DFT results

With harmonic transition-state theory on RPBE//rev-vdW-DF2, we obtain for Ta(NH)I4_ad + H_ad → Ta(NH)I3_ad + HI_ad on TaN(10-11) (ε phase, N-terminated) (remark: a pose with a barely broken bond is lower; a much lower path may exist) a log10 of the backward rate constant in s⁻¹ (300 °C, per site at unit coverages) of 3.6.

With r²SCAN-D4//ωB97X-D3(BJ), we obtain for the reactant complex of the gas-phase protolysis TaClF4 + HCl → TaCl2F3 + HF (singlet) (remark: not checked against measurements) an enthalpy at 298 K relative to the separated reactants of -28.0 kJ/mol.

With PBEsol on HSE06 geometries, we obtain for a Ta-for-Ga substitution (Ta(Ga)) in beta-Ga2O3 (charge +1, spin 1/2, on the Ga site with 6 O at a mean 2.00 Å, about Cs symmetry, nucleus: O with 4 Ga at 1.87 to 2.09 Å, 3.66 Å from the atom with the most spin, mean of 2 alike) (remark: sensitive to the k-mesh) an isotropic ¹⁷O hyperfine coupling a of -21.3 MHz, an axial ¹⁷O hyperfine coupling b (A∥ = a + 2b) of -0.56 MHz, a quadrupole coupling eQVzz/h of ¹⁷O of -2.28 MHz and a net spin on the atom (in its Voronoi cell) of 0.007 electrons.

Calculations on an In atom (bonded to 6 O; 3.28 Å from the defect) at an O vacancy holding one H (charge +1; as H on metal; the missing O was bonded to 1 In, 1 Ga and 1 Zn; nearest metals Ga at 1.8 Å, Zn at 2.0 Å, In at 2.2 Å, In at 3.3 Å and In at 3.7 Å) in a-In–Ga–Zn–O with cation ratio In:Ga:Zn = 10:1:1 with DFT (r2SCAN) (remark: such values missed their lab check, which had only other elements; a learned potential made the glass; the structure isn't a minimum in HSE06) yield a quadrupole coupling C_Q of ¹¹⁵In of 195 MHz and a field-gradient asymmetry η of 0.48.

With r²SCAN+rVV10, we obtain for Ag(111)-supported Ti4 cluster (lowest form found, unreacted with the surface) (remark: this method missed its lab check) a binding energy per atom against isolated adatoms (positive if bound) of 0.80 eV, an energy to detach one atom as an isolated adatom of 0.96 eV, an energy per atom relative to the bulk metal of 1.53 eV, a binding energy per atom against free atoms (positive if bound) of 3.34 eV and an energy to split into adsorbed clusters of 2 and 2 atoms of 1.82 eV.

Calculations on the band of the Hf-O stretch of O bonded to two Hf (mixed with the antisymmetric Hf-O stretch of O bonded to three Hf; skeletal bend at Hf bonded to Cl and four O; one mode per cell) at the reacting site after the step O-H* + (O)2HfCl2* → (O)3HfCl* + HCl (earlier: HfCl4 binds at O-H and loses Cl as HCl, then the grafted group loses Cl as HCl to another O-H; one surface proton had also moved) on hydroxylated monoclinic HfO2(001), with 7.6 bridging OH per nm² (1.1 nm² cell) with rev-vdW-DF2 (remark: such values missed their lab check in r2SCAN+rVV10; the product may have lower forms; less sure, as it couples to atoms that were held) yield a harmonic wavenumber of 541 cm-1.

With TASK, we obtain for near-interfacial O_i defect in an a-Hf0.5Zr0.5O2/a-SiO2 stack (4.0 Å into the amorphous Hf0.5Zr0.5O2 from interface 1, bonded to 3 Hf + 1 O at charge +2, bonded to 1 Hf + 1 Si at charge -2) (remark: one site in one model; includes a wider rearrangement of the stack; the defect moves or rebonds away from this site; not converged with the cell's size; its depth differs with its charge; the same calculation in HSE06 missed its lab check) an effective correlation energy U (charge 0) of 1.49 eV and an effective correlation energy U (charge -1) of -0.12 eV.

With rev-vdW-DF2, we obtain for the reaction H2* → 2 H* on Al-terminated γ-TiAl(110) precovered with 10.2 CH3 per nm² (1.37 nm² cell) (remark: this method missed its lab check on clean surfaces' barriers; the surface itself rearranges; the layer rearranges into a lower form than its reference; the layer has a lower arrangement that the search missed; counts from the reactant's rearranged layer; may include a further rebuilding of the surface) an activation barrier from the adsorbed reactant of 1.28 eV and a reverse activation barrier from the separately adsorbed products of 2.74 eV.

With r²SCAN+rVV10, we obtain for the etch step *AlF + *O + HF(g) + HF(g) → *AlF-F + *O-H + HF(g), where F is shared with Al (HF splitting its H-F bond over AlF and O, with a second HF as the proton's relay) on fluorinated α-Al2O3(1-102), with 8.2 terminal F and 8.2 bridging F per nm² (at a site with one Al that starts bonded to O at 1.83, O at 1.85, O at 1.88, O at 1.94, O at 2.00 and F at 1.93 Å, 1.22 nm² cell) (remark: the saddle covers only a later part of the step; the surface is metastable, as it has a lower form) a calculated gap of the thin slab with its surface states (at the transition state) of 5.47 eV.

Calculations on a Zn atom (bonded to 4 O; 3.19 Å from the defect) at interstitial H (charge -1; as a hydroxyl; nearest metals Ga at 2.5 Å, Ga at 2.5 Å, Ga at 2.6 Å, Ga at 3.0 Å and Ga at 3.1 Å) in a-GaZnO (Ga:Zn = 2:1) with DFT (r2SCAN) (remark: not checked against measurements; a learned potential made the glass; metals trap two of the electrons; includes a lasting rearrangement of the glass; without the cell's charged background, about 0.2 eV higher per unit of positive charge; with the core hole its sign may differ) yield an initial-state Zn 1s binding-energy shift (relative to its element's mean in the defect-free film) of -0.26 eV and an initial-state Zn 1s binding-energy shift (relative to the same atom without the defect) of -0.02 eV.

Calculations on one P atom captured by the Al monovacancy in Ni2Al3 (space group P-3m1) (the lowest of the inequivalent Al sites, P next to 5 Ni and 6 Al) with DFT (r2SCAN) yield a vibrational energy ħω of P in the fixed host (lowest of three modes) of 27 meV, a vibrational energy ħω of P in the fixed host (middle of three modes) of 27 meV and a vibrational energy ħω of P in the fixed host (highest of three modes) of 36 meV.

Calculations on interstitial hydrogen in amorphous indium tin zinc oxide (In:Sn:Zn = 3:1:2) (charge +1, as a hydroxyl whose O is bonded to In at 2.15 Å, In at 2.19 Å, Zn at 2.36 Å, with the next O 1.9 Å from H) with DFT (r2SCAN) (remark: a learned potential made the glass; this method's wavenumbers just missed their lab check) yield a harmonic O-H stretch wavenumber of 3287 cm-1, a O-H bond length of 0.989 Å and a Bader charge of H of 0.63 e.